DFT results

When Ru substituting for Ir in TiIrAl5 (space group P4/mmm) (1 in 4) is calculated with r2SCAN, the substitution energy is 0.72 eV. When the (001) surface of LaIr4B4 (space group P42/n) (4.0 Å film) is calculated with PBEsol, the vacuum work function is 4.73 eV. When trigonal Rh-Au-Sn compound RhAuSn$_2$ (space group P-3m1, No. 164) is calculated with HSE06, the near-Fermi-level density of states (DOS, window half-width ≈ 0.4 eV) is 0.380 states/eV per atom. We ran PBEsol on the (11-20) face of hexagonal tantalum gallium aluminum carbide Ta$_4$GaAlC$_2$ (space group P-6m2, No. 187) (6.2 Å thick) and found that its vacuum work function is 3.86 eV.